Calculated properties

We ran LAK on r2SCAN geometries on an O atom (bonded to 2 In and 2 Zn; 3.96 Å from the defect) at an O vacancy (charge +2; the missing O was bonded to 3 In and 1 Zn; nearest metals In at 2.3 Å, Zn at 2.4 Å, In at 2.7 Å, In at 2.8 Å and In at 3.0 Å) in amorphous In-Zn oxide (In:Zn = 2:1) (remark: such values missed their lab check; a learned potential made the glass; includes a lasting rearrangement of the glass) and found that its ¹⁷O quadrupolar coupling constant C_Q is -3.72 MHz.

When an O atom (bonded to 3 Hf at 2.00 to 2.21 Å; 0.3 Å from the defect's centre; 4.3 Å into the amorphous HfO2 from the interface) at an O vacancy (charge +2; 4.4 Å into the amorphous HfO2 from the interface) in a stack of a-HfO$_2$ on a-In$_3$GaZn$_2$O$_8$ is calculated with r2SCAN ΔSCF on HSE06 geometries (remark: atoms' shifts narrowly missed their lab check; one small model of the interface; includes a wider rearrangement of the stack; atoms move off their sites; the defect has rebonded away from its first site), the core-level shift (CLS) of O 1s from its mean binding energy inside the pristine (defect-free) amorphous HfO$_2$ is 0.51 eV.

When gaseous ZnHF (name: fluorohydridozinc) is calculated with binary-encounter-Bethe (BEB) theory on Hartree-Fock orbitals with an ωB97M-V threshold (remark: this method missed its lab check), the maximum total ionisation cross section by electron impact is 4.05 Å².

We ran r2SCAN ΔSCF on r2SCAN+rVV10 geometries on an O atom (in C4H10GaO3; bonded to O and Ga; accepting an H bond from O) of the adsorbed product of the step O-GaEt2* + O3 → O-GaEt(OOOEt)* (earlier: GaEt3 binds at O-H and loses Et as C2H6) on α-cristobalite SiO2(101) with 4.9 single silanols per nm² (coverage 0.61 per nm²) (remark: its lab check passed, but had no case like this; the product may have lower forms) and found that its E$_B$(O 1s) (adsorbate-free surface E$_{vac}$ = 0, calibrated to one experimental line) is 537.66 eV, its E$_B$(O 1s) − E$_B$(substrate O 1s) is -0.31 eV, its O 1s initial-state shift vs. the substrate line is 0.58 eV and its core-hole screening contribution to the O 1s BE shift relative to the substrate signal is -0.89 eV.

When an isolated Ni adatom at the A-type step (square microfacet) of Hf(0001) is calculated with RPBE (remark: the same calculation in r2SCAN+rVV10 missed its lab check on metal adatoms; the program warned about an electronic state; the slab's magnetism may be an artefact), the E$_{ads}$(step foot) relative to the gas-phase atom (negative = exothermic) is -5.045 eV.

When a Hf atom (in C8H25HfN4; bonded to 4 N, and to 2 F of the surface) of reacted Hf(NMe2)4 (turned into C8H25HfN4 (with H from the slab, on F)) on GaN(10-10), with one F on each top Ga and one H on each top N (surface concentration Γ = 1.01 nm⁻²) is calculated with HSE06 ΔSCF on r2SCAN+rVV10 geometries (remark: not checked against measurements; other products may be lower; less sure for a transition metal in a compound), the Hf 4f7/2 BE shift vs. Hf coordinated by 4 N in a free TDMAH molecule is 1.70 eV.

We ran r2SCAN+rVV10//rev-vdW-DF2 on SiH$_2$I$_2$ on Ni/Si-terminated NiSi(111) with 2.6 preadsorbed PF$_3$ per nm² (slab area 1.16 × 10⁻¹⁴ cm² per cell) (remark: the same calculation in rev-vdW-DF2 missed its lab check on clean surfaces; it may split as it lands) and found that its binding energy to the surface (negative if bound) is -0.51 eV.

When the step CH$_3$CH$_2$OH* → CH$_3$CH$_2$O* + H* on TMM-precovered Ru(0001) (2.9 TMM/nm²) (1.02 nm² cell, tmm: trimethylenemethane) is calculated with rev-vdW-DF2, the stretched O-H bond length in the TS geometry (bond breaking) is 1.33 Å, the TS imaginary mode frequency with a frozen slab (absolute value) is 1159 1/cm, the net Bader charge of the adsorbate at the transition state is -0.34 e and the zero-point vibrational energy correction to the forward reaction barrier is -0.21 eV.

When the complex formed by a C interstitial and a F interstitial in 4H-silicon carbide [P6$_3$mc] (4H polytype, charge -2, Cs symmetry, local vibrational mode: the only one found about its light atoms, mainly a stretch of C-C) is calculated with r2SCAN meta-GGA (remark: further local modes may be missing), the harmonic vibrational frequency shift on substituting ¹³C for the defect's ¹²C is -24.3 1/cm and the Δω$_{harm}$ (¹²C→¹³C, one C at 1.44 Å from defect C) is -23.2 1/cm.

When the reaction W-O + HCl → W-Cl + H-O of one molecule with one W-O bond in amorphous-phase WO$_3$ (a single typical 1.93 Å bond between the attacked W (bound to 6 O) and the leaving O (bound to 2 W, bond angle 109°)) is calculated with r2SCAN+rVV10 (remark: a learned potential made the glass; its cells are open ones, with large voids), the ZPE correction to the energy of the unreacted molecule next to the bond (relative to the free gas and bare glass) is 0.04 eV.

When the reaction Cu(P(CH3)3)(Cp)* → Cu(P(CH3)3)* + (Cp)* on Al-terminated θ-CuAl2(001) precovered with 6.0 C2H5 per nm² (slab area 1.83 × 10⁻¹⁴ cm² per cell) is calculated with harmonic transition-state theory on optB88-vdW//rev-vdW-DF2 (remark: the same calculation in rev-vdW-DF2 missed its lab check on clean surfaces' barriers; the saddle has no imaginary mode on a rigid slab; the surface itself rearranges; the layer rearranges into a higher form than its reference, and a lower one may exist; the search may have missed a lower arrangement of the layer; getting through the layer probably has a higher barrier; may be too fast, as any rise to the separated fragments isn't counted), the log10 of the reactive sticking coefficient at 300 °C, neglecting site blocking by the layer is -19.8.

When As on Ga's site near the interface of Al2O3 on In0.5Ga0.5As(110) (0.9 Å into the In0.5Ga0.5As from interface 2, the lower (110) face of In0.5Ga0.5As against Al2O3, at a site bonded to 3 As + 1 O) is calculated with HISS (remark: one site in one model; shallow levels aren't counted), the q (E$_{VBM}$ ≤ E$_F$ ≤ E$_{CBM}$, In$_{0.5}$Ga$_{0.5}$As) is 0.00 e.

When the reaction SiFCH3* → CH3* + SiF* on Pt(111) is calculated with RPBE//rev-vdW-DF2 (remark: not checked against measurements), the reaction energy at infinite separation of the adsorbed species is -0.09 eV.

When the aqueous oxidation of the Si-Si bond of Si(OH)3-SiH2CH3 (a cluster model of carbon-doped silicon) by peracetic acid (1 M etchant, +3 explicit H2O, multi-step oxidation) is calculated with ωB97M-V/C-PCM//B3LYP-D4 (remark: this method missed its lab check; in ωB97M-V/SMD it lies below a neighboring minimum, so is no barrier from that side), the free energy of the hydrogen-transfer transition state TS2 with respect to the isolated reactants at 25 °C is 65.4 kJ mol⁻¹.

We ran r2SCAN meta-GGA on an O atom (bonded to 3 In; 2.93 Å from the defect) at interstitial H (charge -1; as a hydroxyl; nearest metals In at 2.3 Å, Zn at 2.4 Å, In at 2.5 Å, In at 2.7 Å and In at 2.9 Å) in amorphous indium gallium zinc oxide with an atomic ratio of In:Ga:Zn = 10:1:1 (remark: such values missed their lab check; a learned potential made the glass; it may ionize in a larger cell; metals trap two of the electrons, and in HSE06 such forms are almost never as stable as charge +1; includes a lasting rearrangement of the glass) and found that its ¹⁷O quadrupolar coupling constant C_Q is 5.33 MHz and its quadrupole asymmetry parameter η is 0.09.

We ran r2SCAN with HSE06 band edges on Au on Y's site in YAG (Y3Al5O12) [Ia-3d] (remark: spin-orbit coupling matters here, and is left out; less sure for a partly filled d or f shell; the host's gap may be too narrow) and found that its (0/-) level relative to the valence band maximum is 2.62 eV, its (0/-) level's depth below the conduction band minimum is 3.63 eV, its (-/2-) level relative to the valence band maximum is 3.78 eV and its (-/2-) level's depth below the conduction band minimum is 2.48 eV.

When the aqueous-phase oxidation of Ge(SiH$_3$)$_2$(OH)-SiH$_3$ (a model cluster for SiGe) with H$_2$O$_2$ at the Ge-Si bond (alternative path (not the lowest found) via multi-step oxidation, 3 extra explicit waters, 1 M etchant) is calculated with PBE0-D3(BJ)/SMD//B3LYP-D4 (remark: this method missed its lab check; rough, as a constrained structure stands in for a saddle; ωB97M-V's barriers for Ge and SiGe are far above those from measured etch rates), the ΔG‡(25 °C, largest rise from reactants or any earlier minimum) is 81.5 kJ mol⁻¹.

We ran r2SCAN+rVV10 with HSE06 band edges on Cl on Te's site in BiSbTe3 [P2/m] (an ordered alloy, on the 1e site with 2 Sb + 4 Bi neighbours at a mean 3.23 Å, in the growth that favours it most, with chemical potentials relative to the elements of -1.58 eV for Cl and -0.22 eV for Te) (remark: an unsure finite-size correction; not checked against measurements) and found that its charge-state +1 formation energy (E$_F$ at the VB maximum) is 0.04 eV and its E$_{form}$ (E$_F$ at midgap) is 0.34 eV.

We ran rev-vdW-DF2 on Rh(CH$_2$CHCH$_2$)$_3$ on CH$_2$CHCH$_2$-precovered Rh(211) (2.2 CH$_2$CHCH$_2$/nm²) (slab area 1.78 × 10⁻¹⁴ cm² per cell) (remark: this method missed its lab check on clean surfaces; an adsorbed state may be short-lived; it may split as it lands) and found that its coverage-induced change in adsorption energy from the clean surface (positive if weaker) is 2.14 eV.

When AlH$_2$ adsorbed on the Al-terminated NiAl(100) surface is calculated with r2SCAN+rVV10//rev-vdW-DF2 (remark: the same calculation in rev-vdW-DF2 missed its lab check), the energy of formation from Al(s) and H$_2$(g) is -1.07 eV.

We ran rev-vdW-DF2 on the surface reaction CH$_3$CH(CH)N_ads → CH$_3$C(CH)N_ads + H_ads on CoSi$_2$(110), Co/Si termination (remark: this method missed its lab check) and found that its E$_a$ from the adsorbed reactant is 0.70 eV.

We ran LC-ωPBE-D3(BJ)/SMD//B3LYP-D4 on the wet-chemical oxidation of the Ge-Ge bond in a GeH(GeH$_3$)$_2$-GeH$_3$ cluster representing germanium by aqueous ClO⁻ (3 additional explicit water molecules, 1 M etchant, single-step oxidation) (remark: this method missed its lab check) and found that its free energy of the pre-reaction complex with respect to the isolated reactants at 25 °C is 25.9 kJ mol⁻¹, its Gibbs energy of the transition state relative to the separated reactants (2 Ge-O bonds form, Ge-Ge breaks and O-Cl breaks, 25 °C) is 150.4 kJ/mol and its G(product complex) − G(separated reactants) at 25 °C is -289.3 kJ mol⁻¹.

When the reaction RuH2(PF3)4* → RuH2(PF3)3* + PF3* on Al-terminated RuAl(100) precovered with 4.3 C2H5 per nm² (1.61 nm² cell) is calculated with r2SCAN+rVV10//rev-vdW-DF2 (remark: the same calculation in rev-vdW-DF2 missed its lab check on clean surfaces' barriers; an adsorbed state may be short-lived; only a state on top of the layer, and a chemisorbed one may have been missed; the barrier may be too high, as the path starts above the reactants' lowest state), the E$_a$ from the adsorbed reactant is 1.49 eV.

We ran DD-r2SCAN on the complex formed by Cl on the O site and Zr on the Al site in α-alumina [R-3c] (lowest formation energy configuration for each q) (remark: the pair may not be bound; not checked against measurements) and found that its (2+/+) level relative to the valence band maximum is 6.52 eV, its pressure coefficient of the energy separation from the VBM up to the (+2/+1) level is 8 meV/GPa and its d[E$_C$ − ε(+2/+1)]/dP is 42 meV/GPa.

We ran HSE06-D3(BJ)//r2SCAN+rVV10 on the etch step *Sn + *OH + HBr(g) → *Sn-Br + H2O(g) (HBr turning OH into H2O) on hydroxylated rutile SnO2(110), with 4.7 terminal OH and 4.7 bridging OH per nm² (simulation box with 1.29 nm² in-plane area) (remark: sensitive to the slab's thickness; the saddle covers only a later part of the step) and found that its calculated E$_{gap}$ (thin slab, incl. surface states, TS) is 1.84 eV.

When an ordered monolayer of the aminosilane C14H16F17NSi (O-H* + R-SiMe2(NMe2) → O-SiMe2R* + HNMe2, R = 1H,1H,2H,2H-perfluorodecyl) on hydroxylated wurtzite ZnO(0001), with 5.6 bridging OH per nm² (1-molecule cell, 2.77 molecules/nm²) is calculated with r2SCAN+rVV10 on rev-vdW-DF2 geometries (remark: not checked against measurements; the polar slab has an unscreened field), the SAM formation energy per molecule vs the unfunctionalized surface and gas-phase precursor (negative if exothermic) is -1.74 eV.

When the complex formed by Sc on the Hf site and an O vacancy in HZO (HfZrO$_4$) [Pc] (polar orthorhombic phase, Hf and Zr in alternate (001) planes, charge -1, on the O site with 2 Hf at 2.13 to 2.25 Å and 2 Zr at 2.13 to 2.26 Å, atom: Hf with 6 O at 2.05 to 2.19 Å, 2.1 Å from the defect) is calculated with r2SCAN meta-GGA (remark: the vacancy's electrons may be shared out unevenly), the ground-state partial charge on hafnium from Bader analysis is 2.11 e and the change in Hf Bader charge relative to the perfect crystal is -0.55 e.

We ran r2SCAN meta-GGA on a Si vacancy with added 4 H near the interface of pseudomorphic Si0.75Ge0.25 on Si(001) (3.4 Å deep in Si$_{0.75}$Ge$_{0.25}$, measured from interface 1) (remark: one site in one model; not checked against measurements) and found that its passivation reaction energy E$_r$ (products minus reactants) using H$_2$ molecules as the reference, with the Fermi level halfway between the Si$_{0.75}$Ge$_{0.25}$ band edges is -2.38 eV.

When an O atom (of a hydroxyl; neighbours Zn at 2.00 Å (which has 4 O), In at 2.21 Å (5 O), In at 2.27 Å (6 O); H at 0.971 Å; 0.97 Å from the defect) at interstitial H (charge +1; as a hydroxyl; nearest metals Zn at 2.2 Å, Ga at 2.5 Å, In at 2.6 Å, In at 2.9 Å and In at 2.9 Å) in amorphous In-Ga-Zn oxide (In:Ga:Zn = 3:1:2) (1 eV broadening, energy scale calibrated to ZnO's measured peak) is calculated with r2SCAN with half a core hole (remark: not checked against measurements; a learned potential made the glass), the O K-edge XANES peak height (absolute cross section, peak 1 of 2) is 1.28 Mb and the O K-edge absorption cross section at the 2nd of 2 peaks is 0.96 Mb.

When a surface Hf atom (bonded to 5 O, and to C of the adsorbate; 0.7 Å below the adsorbate-free surface's top heavy atom) beside intact adsorbed InMe3 on clean monoclinic HfO$_2$(001) surface (surface concentration Γ = 0.95 nm⁻²) is calculated with HSE06 ΔSCF on r2SCAN+rVV10 geometries (remark: its lab check passed, but had no case like this; the surface is metastable, as it has a lower form; less sure for a transition metal in a compound), the E$_B$(Hf 4f7/2) − E$_B$(substrate Hf 4f7/2) is 0.02 eV.

We ran RPBE//rev-vdW-DF2 on the reaction MoI4* → MoI3* + I* on Si-terminated Mo3Si(110) precovered with 7.4 CH3 per nm² (1.35 nm² cell) (remark: the layer has a lower arrangement that the search missed; the layer rearranges into a higher form than its reference, and a lower one may exist; only an estimate, as no saddle converged; the reactant is unbound in this method, so this means little) and found that its E$_a$ from the adsorbed reactant is 1.74 eV.

We ran DD-PBE0 on HSE06 geometries on the complex formed by a substitutional Bi dopant and a Si interstitial in diamond cubic silicon (charge 0, spin 1/2, about Cs symmetry, nucleus: Si with 4 Si at 2.29 to 2.36 Å, 3.69 Å from the atom with the most spin, mean of 2 alike) (remark: the isotropic part lacks core polarization) and found that its ²⁹Si Fermi contact term is -33.7 MHz and its axial component b of the ²⁹Si hyperfine tensor (A∥ = a + 2b) is -1.55 MHz.